Computed values

Q: What does DFT (PBEsol) give for BGa2P3 (Cmc21, #36) (ε = +1.5% along [010], all other strain components zero) (remark: doubtful)?
A: The static dielectric constant is 12.5.

Task: estimate the DFT (PBEsol) result for Al3P3S3Tl2 (Pm, #6) (remark: doubtful).
Answer: static dielectric constant 13.5

Q: What does r2SCAN meta-GGA give for B2KNbO6 (R-3, #148)?
A: The static dielectric constant is 11.6.

Task: estimate the DFT (PBEsol) result for BCdCl2O3RbZn (R3, #146).
Answer: static dielectric constant 5.5

Q: What does r2SCAN meta-GGA give for LuS2 (C2/m, #12)?
A: The static dielectric constant is 11.3.

Q: What does DFT (PBEsol) give for Br6In2KY (R3, #146)?
A: The static dielectric constant is 10.9.

Task: estimate the DFT (PBEsol) result for Mg5ZnTe2SSe3 (P1).
Answer: static dielectric constant 8.4

Task: estimate the r2SCAN meta-GGA result for CdCsNaO2 (C2/m, #12).
Answer: static dielectric constant 11.6

Q: What does DFT (PBEsol) give for ilmenite-type CaO3Sn (-2% equibiaxial strain in (0001))?
A: The static dielectric constant is 10.5.
In the lab, unstrained CaO3Sn (Pnma) shows a static permittivity of 14 (ceramic).

Q: What does DFT (PBEsol) give for LuH2S2Cl (P21/m)?
A: The static dielectric constant is 8.1.

Task: estimate the DFT (PBEsol) result for K2NaP (F-43m, #216) (remark: doubtful).
Answer: static dielectric constant 18.1

Task: estimate the DFT (PBEsol) result for Ca2F6Hg (Immm, #71) (-1.2% equibiaxial strain in (001)).
Answer: static dielectric constant 8.9